We ran a collision-limit estimate on ωB97M-V//PBE0-D3(BJ) on the gas-phase reaction TaCl5(AsH3) → TaCl5 + AsH3 (remark: not checked against measurements; at the collision or kT/h limit) and found that its log10 of an upper bound on the high-pressure rate constant in s⁻¹ at 300 °C is 13.1.

When Sb on Zn's site in ZnInGaO4 (R3m) (ordered model, charge +1, no free-carrier scattering, averaged over directions) is calculated with HSE06 (partly with r2SCAN force constants) + T-matrix and Boltzmann transport (remark: the same calculation in r2SCAN missed its lab check on dopants that give free carriers; the defect's scattering is probably a little low; the real, disordered material conducts heat much less well), the lattice thermal conductivity at room temperature for a defect concentration of 1 × 10¹⁷ cm⁻³ is 25.3 W/(m K), the κph (T = 300 K, n_def = 1 × 10¹⁸ cm⁻³) is 24.5 W/(m K), the κ_lat(300 K) at a defect concentration of 1×10¹⁹ cm⁻³ is 20.6 W/(m K), the 300 K lattice thermal conductivity at a defect density of 1E20 cm-3 is 12.7 W/(m K) and the phonon thermal conductivity at room temperature and a defect density of 1 × 10²¹ cm⁻³ is 5.06 W/(m K).

When vacancy-mediated Ni diffusion in WC (tungsten monocarbide) (P-6m2, No. 187) (substitutional on the W site, paired with a W vacancy, chemical potentials limited by the elemental phases or spontaneous vacancy formation, competing compounds neglected) is calculated with RPBE on r2SCAN geometries (remark: the same calculation in r2SCAN missed its lab check; diffusion in real samples may be far faster), the activation energy of diffusion with equilibrium vacancies, W-rich is 8.87 eV and the activation energy of diffusion with equilibrium vacancies, C-rich is 8.46 eV.

When one Rb atom dissolved in the fluorosilicate dielectric (SiOF) with 7% F (q = +1 e, averaged over the simulation cells) is calculated with DFT (r2SCAN) (remark: not checked against measurements; the glass is a bond-switching model), the barrier for 10 Å migration out of its deepest site is 1.27 eV.

When interstitial oxygen in amorphous indium gallium oxide (In:Ga = 1:2) (site with a peroxo group for q = 0, binding Ga (1.83 Å) and In (2.26 Å) through one O, and two In (2.14, 2.45 Å) through the other) is calculated with DFT (r2SCAN) (remark: a learned potential made the glass; not checked against measurements, and a related check on crystals missed; the RPA puts such levels lower in energy; one site in one model; includes a lasting rearrangement of the glass), the Ec − ε(0/−2) is 1.08 eV.

We ran r2SCAN on HSE06 geometries on a nearest-neighbor H_i–O_i pair in diamond cubic elemental silicon (charge 0, spin 1/2, about Cs symmetry, nucleus: H with 2 Si at 1.56 to 1.72 Å, part of the defect, 1.72 Å from the atom with the most spin) (remark: this charge is never the stable one; probably depends on the cell's size) and found that its A_iso(¹H) is -31.7 MHz, its ¹H anisotropic hyperfine constant b (A∥ = a + 2b) is 8.72 MHz and its site spin magnetisation (Voronoi-cell integration) is 0.059 electrons.

We ran BEEF-vdW on rev-vdW-DF2 geometries on an ordered monolayer of the phosphonic acid C10H6F17O3P (R-PO(OH)2 → RPO3H* + H*, R = 1H,1H,2H,2H-perfluorodecyl, H* on a surface anion) on TiO2(101) (anatase, clean surface) (2.07 molecules/nm², 2 per cell) (remark: not checked against measurements) and found that its ΔE_rxn per molecule (vs uncoated surface + gas, negative if favourable) is -2.34 eV.

We ran r2SCAN with HSE06 band edges on Sb_Mg in periclase (magnesium monoxide) (remark: an unsure finite-size correction; the host's gap may be too narrow) and found that its ε(+3/+1) − Ev is 3.04 eV and its Ec − ε(+3/+1) is 3.50 eV.